{"compound": "Ag5AuF8", "space_group": "I-4", "method": "r²SCAN", "electron density of states mass [m_e]": 6.7, "effective density of conduction states at 300 K [per cm³]": 4.3e+20, "distance to the next conduction band [eV]": 0.39, "hole mass [m_e]": 7.1, "hole density of states mass [m_e]": 6.6, "effective density of valence states at 300 K [per cm³]": 4.2e+20}
{"compound": "AlThSbO6", "space_group": "P312", "method": "r²SCAN", "electron density of states mass [m_e]": 0.65, "effective density of conduction states at 300 K [per cm³]": 1.3e+19, "distance to the next conduction band [eV]": 1.23, "hole mass [m_e]": 2.6, "hole density of states mass [m_e]": 9.1, "effective density of valence states at 300 K [per cm³]": 6.9e+20}
{"compound": "SrLaS2F", "space_group": "P4/nmm", "method": "r²SCAN", "electron density of states mass [m_e]": 0.98, "effective density of conduction states at 300 K [per cm³]": 2.4e+19, "distance to the next conduction band [eV]": 0.53, "hole mass [m_e]": 1.9, "hole density of states mass [m_e]": 9.8, "effective density of valence states at 300 K [per cm³]": 7.7e+20}
{"compound": "C15H10Cl3NO2", "space_group": "P-1", "method": "r2SCAN+rVV10", "electron density of states mass [m_e]": 8.5, "effective density of conduction states at 300 K [per cm³]": 6.3e+20, "distance to the next conduction band [eV]": 0.09, "hole mass [m_e]": 28, "hole density of states mass [m_e]": 12, "effective density of valence states at 300 K [per cm³]": 1.1e+21}
{"compound": "BiAsO4", "space_group": "Cmcm", "method": "r²SCAN", "electron density of states mass [m_e]": 1.5, "effective density of conduction states at 300 K [per cm³]": 4.8e+19, "distance to the next conduction band [eV]": 0.22, "hole mass [m_e]": 0.92, "hole density of states mass [m_e]": 4.1, "effective density of valence states at 300 K [per cm³]": 2.1e+20}
{"compound": "SrSiP2", "space_group": "C2/c", "method": "r²SCAN", "electron density of states mass [m_e]": 0.43, "effective density of conduction states at 300 K [per cm³]": 7.1e+18, "distance to the next conduction band [eV]": 0.34, "hole mass [m_e]": 2.8, "hole density of states mass [m_e]": 5.7, "effective density of valence states at 300 K [per cm³]": 3.4e+20}
{"compound": "FrV2SbO8", "space_group": "P-3", "method": "r²SCAN", "electron density of states mass [m_e]": 6.1, "effective density of conduction states at 300 K [per cm³]": 3.8e+20, "distance to the next conduction band [eV]": 0.55, "hole mass [m_e]": 8.7, "hole density of states mass [m_e]": 18, "effective density of valence states at 300 K [per cm³]": 1.9e+21}
{"compound": "C17H17N3O", "space_group": "P21", "method": "r2SCAN+rVV10", "electron density of states mass [m_e]": 26, "effective density of conduction states at 300 K [per cm³]": 3.4e+21, "distance to the next conduction band [eV]": 0.00, "hole mass [m_e]": 8.2, "hole density of states mass [m_e]": 11, "effective density of valence states at 300 K [per cm³]": 9.5e+20}